Simulation summary

* rutile cell of 8 TiO₂ formula units in which 1 Y and 1 P occupy Ti sites, lowest-energy arrangement identified, zero stress, space group P1, ideal rutile cell setting with a ≤ b: PBEsol on r²SCAN+rVV10 geometries (remark: not checked against measurements) mean Born effective charge Z*aa of P 3.99 e, average Born effective charge of P along the b axis 3.91 e, mean cc component of the Born effective charge tensor of P 4.45 e, mean Born effective charge Z*aa of O -2.46 e, average Born effective charge of O along the b axis -2.59 e, mean cc component of the Born effective charge tensor of O -2.99 e
* (Ga, P) co-doped anatase TiO₂ (1 Ga_Ti + 1 P_Ti in 8 f.u.), lowest-energy config. found, stress σ = 0, s.g. P1, ideal anatase axes a ≤ b: PBEsol on r²SCAN+rVV10 geometries (remark: not checked against measurements) mean Born effective charge Z*aa of P 3.61 e, average Born effective charge of P along the b axis 3.91 e, mean cc component of the Born effective charge tensor of P 4.83 e, mean Born effective charge Z*aa of O -2.91 e, average Born effective charge of O along the b axis -2.67 e, mean cc component of the Born effective charge tensor of O -2.27 e
* (Al, P) co-doped anatase TiO₂ (1 Al_Ti + 1 P_Ti in 16 f.u.), lowest-energy config. found, stress σ = 0, s.g. P1, ideal anatase axes a ≤ b: PBEsol on r²SCAN+rVV10 geometries (remark: not checked against measurements) mean Born effective charge Z*aa of P 3.51 e, average Born effective charge of P along the b axis 5.09 e, mean cc component of the Born effective charge tensor of P 4.71 e, mean Born effective charge Z*aa of O -3.09 e, average Born effective charge of O along the b axis -2.88 e, mean cc component of the Born effective charge tensor of O -2.59 e